DFT results

amorphous HfO₂ film surface with an areal OH density of 6.7/nm², reaction Hf(NMe2)4 → HfC8H24N4(H)* (in which the surface's O-H bond parts, with what it took from the surface in brackets; Hf(NMe2)4 = tetrakis(dimethylamido)hafnium) at a full inhibitor layer of p-toluidine (bound by toluidine + OH* → C7H8N* + H2O; 4.2 per nm²), surface cell area 1.19 nm² | rev-vdW-DF2//r²SCAN+rVV10 (remark: not checked against measurements; a higher saddle may lie on the way; one patch of a glass that a learned potential made) | ΔETS (vs. separated reactants): 2.56 eV | reaction barrier from the adsorbed state: 3.15 eV
dimerized (100) face of Si₀.₅Ge₀.₅ (2×1 reconstruction, every dimer atom singly H-terminated), reaction MoOCl4 → MoOCl3* + Cl* (opening one of the surface's Si-Ge bonds), surface cell area 1.22 nm² | optB88-vdW//r²SCAN+rVV10 (remark: r2SCAN+rVV10 missed its lab check on barriers; a lower path may exist; a spin crossing wasn't calculated; a structure isn't fully relaxed; its electronic state is in doubt; one random arrangement of the alloy; other bonds change too) | ΔETS (vs. separated reactants): -0.16 eV
hydroxylated monoclinic ZrO2(-111), with 4.5 bridging OH per nm², carrying the product of O-H* + Ru(EtCp)(dmpd) → O-Ru(EtCp)* + Hdmpd, reaction Ru(EtCp)* + H2 → RuH* + EtCpH, 1.33 nm² cell | r²SCAN+rVV10 (remark: not checked against measurements; a barrierless path may exist; from a constrained structure, not a true saddle) | ΔETS (vs. separated reactants): 0.10 eV
bare Mo(110) surface, reaction [C4H9S]* + MoO2(acac)2 → acac* + [C4H9S]MoO2(acac) (MoO2(acac)2 = bis(acetylacetonato)dioxomolybdenum) at a full inhibitor layer of butanethiol (bound by BuSH → C4H9S* + ½ H2; 5.9 per nm²), less one molecule per cell,, surface cell area 1.54 nm² | optB88-vdW//r²SCAN+rVV10 (remark: not checked against measurements; from a constrained structure, not a true saddle; the top may be a constrained point on the way into the layer) | ΔETS (vs. separated reactants): 2.15 eV
bare W(110) surface, reaction [C6H6N]* + HfI4 → I* + [C6H6N]HfI3* at a full inhibitor layer of aniline (bound by aniline → C6H6N* + ½ H2; 2.7 per nm²), surface cell area 1.48 nm² | optB88-vdW//r²SCAN+rVV10 (remark: not checked against measurements; the top may be a constrained point on the way into the layer) | ΔETS (vs. separated reactants): -0.88 eV
bare Cu(111) surface, reaction Ru(C6H6)(chd) → C12H13Ru* + H* (by C-H scission; Ru(C6H6)(chd) = (benzene)(1,3-cyclohexadiene)ruthenium) at a full inhibitor layer of aniline (bound by aniline → C6H6N* + ½ H2; 5.4 per nm²), surface cell area 1.48 nm² | r²SCAN+rVV10 (remark: not checked against measurements; a surface atom is drawn up, over an unknown barrier; from a constrained structure, not a true saddle) | ΔETS (vs. separated reactants): 3.04 eV | reaction barrier from the adsorbed state: 3.52 eV | change in transition-state energy on inhibition, inhibited minus uninhibited, most favourable site on each surface: 3.06 eV
bare Ru(0001), reaction HfCl4 → HfCl3* + Cl* at a full inhibitor layer of acetone (bound by acetone → C3H5O* + ½ H2; 4.4 per nm²), less one molecule per cell,, 1.57 nm² cell | r²SCAN+rVV10 (remark: not checked against measurements; from a constrained structure, not a true saddle; the inhibitors move aside, over an unknown barrier) | ΔETS (vs. separated reactants): -1.73 eV | change in transition-state energy on inhibition, inhibited minus uninhibited, most favourable site on each surface: 1.09 eV
dehydrated a-SiO₂ (1.4 free OH nm⁻², strained and exposed Si), reaction [C6H5N]H* + Hf(NMe2)4 → [C6H5N]Hf(NMe2)3* + HNMe2 (Hf(NMe2)4 = tetrakis(dimethylamido)hafnium) at a full inhibitor layer of aniline (bound by aniline → C6H6N* + H*; 1.4 per nm²), surface cell area 1.45 nm² | r²SCAN+rVV10 (remark: not checked against measurements; a higher saddle may lie on the way; an unconfirmed saddle; one patch of a glass that a learned potential made; the slab has a lower form) | ΔETS (vs. separated reactants): -0.38 eV | reaction barrier from the adsorbed state: 1.51 eV
bare Co(0001), reaction [C5H14NSi]* + CoCp(CO)2 → C5H5* + [C5H14NSi]Co(CO)2* (CoCp(CO)2 = dicarbonyl(cyclopentadienyl)cobalt) at a full inhibitor layer of (dimethylamino)trimethylsilane (bound by SiMe3(NMe2) → SiC5H14N* + ½ H2; 2.0 per nm²), 1.47 nm² cell | rev-vdW-DF2//r²SCAN+rVV10 (remark: not checked against measurements; from a constrained structure, not a true saddle) | ΔETS (vs. separated reactants): 1.45 eV | reaction barrier from the adsorbed state: 3.02 eV
wurtzite CoO(0001) with 5.7 bridging OH per nm² (a model of cobalt's native oxide), reaction C4H9S* + H2 → BuSH + H* at a full inhibitor layer of butanethiol (bound by BuSH + OH* → C4H9S* + H2O; 5.7 per nm²), 1.40 nm² cell | HSE06-D3(BJ)//r²SCAN+rVV10 (remark: r2SCAN+rVV10 missed its lab check on layers' densities and losses; a higher saddle may lie on the way; an unconfirmed saddle; the reference surface relaxed to a lower form; the surface rearranged as it relaxed) | ΔETS (vs. separated reactants): 1.30 eV
bare (100) face of TiN, reaction Ru(acac)2(CO)2 → Ru(acac)(CO)2* + acac* (Ru(acac)2(CO)2 = bis(acetylacetonato)dicarbonylruthenium), surface cell area 1.78 nm² | r²SCAN+rVV10 (remark: this method missed its lab check on barriers; from a constrained structure, not a true saddle) | ΔETS (vs. separated reactants): 0.17 eV
NH₂/NH-terminated amorphous Si₃N₄ (4.3 NH₂/nm², 4.3 NH/nm²), reaction Si(NCO)4 → SiC4N4O4* (in which the surface's Si-N bond parts), surface cell area 1.16 nm² | optB88-vdW//r²SCAN+rVV10 (remark: r2SCAN+rVV10 missed its lab check on barriers; its edge-sharing tetrahedra may be unusually reactive; one patch of a glass that a learned potential made; the reference surface relaxed to a lower form; the slab has a lower form; the surface rearranged as it relaxed) | ΔETS (vs. separated reactants): -0.30 eV
amorphous Al₂O₃ film surface with an areal OH density of 7.2/nm², reaction O-H* + SiHCl3 → O-SiCl3* + H2, surface cell area 1.11 nm² | HSE06-D3(BJ)//r²SCAN+rVV10 (remark: r2SCAN+rVV10 missed its lab check on barriers; a higher saddle may lie on the way; one patch of a glass that a learned potential made; other bonds change too; the slab has a lower form) | ΔETS (vs. separated reactants): -0.42 eV